{"compound": "monoclinic HfO2", "space_group": "P21/c, no. 14", "system": "In–S complex (In_Hf–S_O), charge +1, on the O site with 3 Hf at 2.04 to 2.14 Å, atom: S with 1 O at 1.71 Å, 1 In at 2.42 Å and 4 Hf at 2.51 to 3.32 Å, part of the defect", "method": "r2SCAN ΔSCF", "remark": "such values missed their lab check, which had only other elements", "core-level S 2p binding-energy shift (relative to S on O's site at charge 0) [eV]": 2.89, "initial-state part of the S 2p shift (relative to S on O's site at charge 0) [eV]": 2.88, "final-state (screening) part of the S 2p shift (relative to S on O's site at charge 0) [eV]": 0.01}
{"compound": "4H-SiC", "system": "N–S complex (N_C–S_C), 4H polytype, charge +1, on the C site with 4 Si at 1.88 to 1.90 Å and the C site with 4 Si at 1.89 Å, atom: S with 4 Si at 2.16 to 2.48 Å, part of the defect", "method": "PBEsol ΔSCF on r2SCAN geometries", "remark": "such values missed their lab check, which had only other elements", "core-level S 2p binding-energy shift (relative to S on C's site at charge +2) [eV]": -0.95}